r2SCAN on HSE06 geometries run on HfO2 [Pca21], N on O's site next to Ti on Hf's site, charge 0, spin 1/2, on the O site with 3 Hf at a mean 2.10 Å, about C1 symmetry, nucleus: O with 3 Hf at 2.02 to 2.16 Å, 2.69 Å from the atom with the most spin (remark: this charge is never the stable one; the electron may be partly the host's own) finished: quadrupole coupling eQVzz/h of ¹⁷O = 1.68 MHz, net spin on the atom (in its Voronoi cell) = 0.040 electrons
HSE06 run on ordered Hf0.5Zr0.5O2 [Pc], strontium incorporated on the hafnium sublattice paired with carbon incorporated on the oxygen sublattice (SrHf–CO), polar orthorhombic phase, Hf and Zr in alternate (001) planes, charge +1, spin 1/2, on the O site with 2 Hf and 2 Zr at a mean 2.19 Å, about C1 symmetry, nucleus: O with 1 Hf at 2.06 Å, 2 Zr at 2.11 to 2.26 Å and 1 Sr at 2.45 Å, 2.78 Å from the atom with the most spin (remark: this charge is never the stable one; the sign means little, as η is near 1) finished: quadrupole coupling eQVzz/h of ¹⁷O = 1.57 MHz, field-gradient asymmetry η = 0.94
r2SCAN on HSE06 geometries run on α-Al2O3 [R-3c], Zn on Al's site next to Zr on Al's site, charge +1, spin 1/2, about C1 symmetry, nucleus: O with 4 Al at 1.88 to 2.04 Å, 2.42 Å from the atom with the most spin finished: quadrupole coupling eQVzz/h of ¹⁷O = -1.56 MHz, net spin on the atom (in its Voronoi cell) = 0.195 electrons
r2SCAN on HSE06 geometries run on monoclinic ZrO2, yttrium incorporated on the zirconium sublattice paired with germanium incorporated on the zirconium sublattice (YZr–GeZr), charge 0, spin 1/2, about C1 symmetry, nucleus: O with 1 Ge at 1.87 Å, 1 Zr at 2.19 Å and 1 Y at 2.59 Å, 2.2 Å from the atom with the most spin (remark: a lower, rearranged state exists) finished: quadrupole coupling eQVzz/h of ¹⁷O = 7.65 MHz, net spin on the atom (in its Voronoi cell) = 0.427 electrons